Computed values

La8MgGa2 in Immm was studied in r²SCAN, where its worst-axis ρ_0λ equals 25.0 ×10⁻¹⁶ Ω m².
Within r²SCAN, La5Ni6In11 in Cmmm is found to have a worst-axis ρ_0λ of 84.1 ×10⁻¹⁶ Ω m².
Ag3Ni3TeO8 in C2/m was studied in r2SCAN+U, where its worst-axis ρ_0λ equals 52.5 ×10⁻¹⁶ Ω m² and its transport spin polarisation equals 42 %.
Within r²SCAN, Sr4Ag2O in I4/mmm is found to have a worst-axis ρ_0λ of 63.7 ×10⁻¹⁶ Ω m².
Within r²SCAN, Ir2PtB2 in I4/mmm is found to have a worst-axis ρ_0λ of 102 ×10⁻¹⁶ Ω m².
Pd9InGa2 in P4/mmm was studied in r²SCAN, where its worst-axis ρ_0λ equals 12.0 ×10⁻¹⁶ Ω m².
Within r²SCAN, La2ScPt3Ge4 in P-4m2 is found to have a worst-axis ρ_0λ of 53.7 ×10⁻¹⁶ Ω m².
Within r²SCAN, Ca2Pd5Zn5 in Pmmm is found to have a worst-axis ρ_0λ of 25.9 ×10⁻¹⁶ Ω m².
Within r²SCAN, Sr2Rh3ZnSb4 in P-4m2 is found to have a worst-axis ρ_0λ of 44.4 ×10⁻¹⁶ Ω m².
Within r²SCAN, VCrNiPt in Pmmm is found to have a worst-axis ρ_0λ of 13.2 ×10⁻¹⁶ Ω m² and a transport spin polarisation of -19 %.
Within r²SCAN, Sr3Rh2Sn7 in Cmmm is found to have a worst-axis ρ_0λ of 52.6 ×10⁻¹⁶ Ω m².
Within r²SCAN, LaPdZnSi2 in I-4m2 is found to have a worst-axis ρ_0λ of 20.4 ×10⁻¹⁶ Ω m².
Within r²SCAN, CuAg7Zn4 in P-1 is found to have a worst-axis ρ_0λ of 12.0 ×10⁻¹⁶ Ω m².
Within r²SCAN, Sr2Rh3Sb in P63/mmc is found to have a worst-axis ρ_0λ of 27.2 ×10⁻¹⁶ Ω m².
Within r²SCAN, Hf2ZrCo2 in P4/mbm is found to have a worst-axis ρ_0λ of 21.8 ×10⁻¹⁶ Ω m².
LaIr2Si4 in Pnma was studied in r²SCAN, where its worst-axis ρ_0λ equals 93.4 ×10⁻¹⁶ Ω m².